compound & space group & case & method & remark & result \\
\hline
In-substituted 4H-SiC (P63mc, 2.08% of C atoms replaced, dopant density 1.0×10²¹ cm⁻³) & - & periodic array of neutral dopants, site beside 4 Si (hexagonal), at the undoped r2SCAN lattice, site symmetry 3m & r²SCAN & not checked against measurements; another form is close in energy, and other methods may prefer it & avg. NN bond length at the In atom 2.287 angstrom; shortest nearest-neighbour bond length at the indium atom 2.276 angstrom; maximum In–ligand bond length 2.291 angstrom; off-site displacement of the indium atom 0.03 angstrom; total moment μ$_{tot}$ per dopant 1 μB; mean radius R$_1$ of the replaced atom's first coordination shell in the dopant-free host 1.886 angstrom \\
α-trisilicon tetranitride & - & Au at an interstitial site & r²SCAN with HSE06 band edges & a lower state may be missing; a charge may not be stable; a further charge may be stable; the carriers may be the host's own & lowest stable charge state -5 e \\
breaking of the Ga-As bond in a cluster model of GaAs, GaCl$_2$(H$_2$O)-AsH$_2$, on reaction with HF in the aqueous phase & - & 3 additional explicit waters, etchant concentration 1 mol/L, via initial coordination of the entering group to the metal & ωB97M-V/SMD//B3LYP-D4 & this method missed its lab check; includes the metal's uptake of water; the metal may hold too few waters & ΔE$_{el}$(separated reactants → reactant complex) -46.0 kJ/mol; ΔE$_{elec}$ of TS1 (Ga–F formation, H transfer) vs. separated reactants -21.7 kJ/mol; electronic energy of INT1 (scissile bond intact, new group other than water bound to the metal) relative to the isolated reactants -56.4 kJ/mol; electronic energy of the second saddle point (H transfer) relative to the separated-reactant asymptote -0.3 kJ/mol; electronic energy of the second intermediate (bond intact, new non-water ligand on the metal) relative to separated reactants -38.2 kJ/mol; electronic energy of the gallium–arsenic bond cleavage transition state (TS3) referenced to the infinitely separated reactants -37.4 kJ/mol \\
the gas-phase reaction InH2(OiPr) → InH2 + OiPr & - & - & CCSD(T)//PBE0-D3(BJ) & not checked against measurements & BDE_298 343.0 kJ/mol \\
non-crystalline In–Ga–Zn oxide with [In]:[Ga]:[Zn] = 1:1:2 & - & O atom (neighbours Ga at 1.80 Å (which has 4 O), Zn at 1.91 Å (4 O), Zn at 1.95 Å (4 O)), defect-free, melt-quenched sample 2, broadened by 1 eV, energy scale aligned to the experimental peak of ZnO & r²SCAN with half a core hole & not checked against measurements; a learned potential made the glass & O K-edge XANES peak height (absolute cross section, peak 1 of 2) 1.12 Mb; peak absorption cross section at the oxygen K edge (2nd peak out of 2) 0.95 Mb \\
OH⁻-induced Si–O bond scission in Si(CH$_3$)$_3$–OSiH$_3$ (low-k OSG cluster model) in aqueous solution & - & plus 3 explicit H2O, etchant conc. 1 M, proceeding associatively & LC-ωPBE-D3(BJ)/SMD//B3LYP-D4 & this method missed its lab check & ΔG of the reactant complex vs. separated reactants (25 °C) 38.3 kJ/mol; relative Gibbs energy of TS1 (Si-O formation, 25 °C, separated reactants taken as zero) 80.1 kJ/mol; free energy of the adduct intermediate relative to the isolated reactants at 25 °C 74.3 kJ/mol; free energy of the second transition state (Si–O bond breaking) relative to the isolated reactants at 25 °C 77.5 kJ/mol; Gibbs free energy change from the separated reactants to the product complex at 25 °C 7.1 kJ/mol \\
Cl-terminated Si(001)-(2×1) & - & band of the Si-Cl stretch of Cl bonded to Si (mixed with the Si-Si stretch of Si bonded to three Cl and Si; one mode per cell) at the reacting site after the step SiCl2(g) + Cl* → SiCl3* (at a surface Si atom), simulation cell of 2.4 nm² & r²SCAN+rVV10 & the product may have lower forms & harmonic vibrational frequency 535 cm-1 \\
the aqueous cleavage of the Si-N bond of Si(NH2)2F-NHSiH3 (a cluster model of silicon nitride) by acid hydrolysis with H3O⁺ & - & 6 further explicit waters, etchant at 1 mol/L, an alternative to the lowest path found, associative path & r²SCAN-D4/SMD//B3LYP-D4 & this method missed its lab check; ωB97M-V's Si-N barriers are far below those from measured etch rates & activation free energy at 25 °C (largest rise from the reactants or any earlier minimum) 26.3 kJ/mol \\
gas-phase reaction SiI3OC(CH3)(CHC(CH3)(O)) → CH3CCC(CH3)O + SiI3OH & - & - & ωB97M-V//PBE0-D3(BJ) & not checked against measurements & ΔH$_r$(T = 298 K) 149.2 kJ/mol \\
SiH$_3$CH$_3$* on Si-terminated C54-TiSi$_2$(111) & - & - & r²SCAN+rVV10//rev-vdW-DF2 & the same calculation in rev-vdW-DF2 missed its lab check & ΔE$_{ads}$ (negative for stable adsorption) -0.45 eV; formation energy referenced to gas-phase CH$_4$, SiH$_4$ and H$_2$ -0.19 eV \\
Pd2Al3 & P-3m1 & interstitial Al & PBEsol + transition-state theory with r²SCAN vibrations & the same calculation in r2SCAN missed its lab check on diffusion in compounds & log₁₀ of the defect's own diffusivity parallel to c (cm²/s, not multiplied by defect concentration) at 300 °C -6.0 \\
cobalt disilicide & Fm$\bar{3}$m, cubic & fluorite structure, uniaxial tension along [110], all other stress components relaxed & PBEsol & - & true tensile stress σ at ε = 13.8% 27.2 GPa \\
Ti(N(CH3)2)2Cl2 adsorbed on N/Ti-terminated TiN(100) & - & - & detailed balance with unit sticking on r²SCAN+rVV10//rev-vdW-DF2 & the same calculation in rev-vdW-DF2 missed its lab check on binding energies & log₁₀ of the desorption rate coefficient in s⁻¹ at 200 °C -18.6; log₁₀ of the desorption rate coefficient in s⁻¹ at 300 °C -11.5; log₁₀ of the desorption rate coefficient in s⁻¹ at 400 °C -6.5 \\
unimolecular decomposition of WSF$_2$(g) to WF$_2$(g) and S(g) & - & - & r²SCAN-D4//ωB97X-D3(BJ) & not checked against measurements; a ground state's spin is unsure & BDE at 0 K 5.87 eV \\
NiCl$_2$(10$\bar{1}$4) facet & - & ligand transfer Cl* + Al(CH3)3 → CH3* + AlCl(CH3)2, which hands CH3 to a top Ni atom (originally bonded to 5 Cl), cell area 1.44 nm² & rev-vdW-DF2//r²SCAN+rVV10 & not checked against measurements & pre-reaction adsorption energy, negative for a bound state -1.01 eV; ΔE$_{rxn}$ (separated reactants → separated products, lowest-energy surface configuration found) 0.30 eV \\
gas-phase reaction TiH(OMe)3 → Ti(OMe)3 + H & - & - & ωB97M(2)//PBE0-D3(BJ) & not checked against measurements & BDE_298 251.8 kJ/mol \\
formation of the AlH⁺/SiH$_3$⁻ ion pair in electron collisions with free AlH(SiH$_3$) molecules & - & - & ωB97M-V//ωB97X-D3(BJ) & not checked against measurements & reaction threshold energy from thermochemistry at 0 K 8.15 eV \\
H atom in an interstitial position near the boundary between monoclinic HfO$_2$(001) and amorphous SiO$_2$ & - & 1.5 Å into the amorphous SiO2 from interface 1, bonded to 1 O at charge +1, bonded to 1 Hf + 1 Si at charge -1, Fermi level at the VBM of monoclinic HfO2, against H2 molecules & HSE06 & one site in one model; not checked against measurements & E$_f$ (q = +1) -3.53 eV; E$_f$ (q = -1) 4.56 eV \\
Nb(CH$_3$O)$_2$ adsorbed on the Si-terminated NbSi$_2$(10$\bar{1}$2) surface & - & - & optB88-vdW//rev-vdW-DF2 & the same calculation in rev-vdW-DF2 missed its lab check & formation energy (reference phases: Nb(s), CH$_4$(g), H$_2$O(g), H$_2$(g)) -0.64 eV \\
reaction IrO(chd)* → Ir(chd)* + O* on Ir(211) & - & chd: 1,3-cyclohexadiene & harmonic transition-state theory on r²SCAN+rVV10//rev-vdW-DF2 & the same calculation in rev-vdW-DF2 missed its lab check on barriers; the saddle has no imaginary mode on a rigid slab & log₁₀ of the forward rate constant k$_f$ (s⁻¹) at 200 °C 8.9; log₁₀ of the forward rate constant k$_f$ (s⁻¹) at 300 °C 9.5; log₁₀ of the forward rate constant k$_f$ (s⁻¹) at 400 °C 10.0; log10(k$_{rev}$/s⁻¹) at 300 °C, per site at unit coverages 0.6 \\
unimolecular decomposition of TiH$_2$Cl$_2$(g) to TiH$_2$Cl(g) and Cl(g) & - & - & ωB97M-V//ωB97X-D3(BJ) & not checked against measurements & BDE at 0 K 4.21 eV \\
an isolated pair of neutral B and Os atoms & - & lowest electronic state found, spin-unrestricted & scalar-relativistic r²SCAN & - & 2M_S at R = 0.5 Å 1; 2M_S at R = 0.6 Å 1; 2M_S at R = 0.7 Å 1; 2M_S at R = 0.8 Å 1; 2M_S at R = 0.9 Å 1; 2M_S at R = 1 Å 1 \\
aluminium nitride & - & Ga–vacancy defect pair ($\mathrm{Ga_{Al}}$–$\mathrm{V_{N}}$), charge-state-specific ground-state geometry & r²SCAN & not checked against measurements & (+1/0) CTL above the VBM 3.43 eV; pressure dependence of the (+1/0) level above E$_V$, d(E$_T$ − E$_V$)/dP 0 meV/GPa; pressure coefficient of the energy separation from the (+1/0) level up to the CBM 42 meV/GPa \\
rutile germanium(IV) oxide & P4$_2$/mnm, tetragonal & Si at an interstitial site, in the most stable geometry along its diffusion pathway & HSE06 & not checked against measurements & lowest of the three principal elastic dipole components, charge +4, Fermi level pinned to the VBM (positive = lattice dilation) 21.7 eV; middle eigenvalue of the elastic dipole tensor, charge state +4, E$_F$ at the valence band maximum (positive for lattice expansion) 27.5 eV; P$_{max}$(q = +4, E$_F$ = E$_{VBM}$), largest eigenvalue of the elastic dipole tensor (positive = expansion) 39.6 eV \\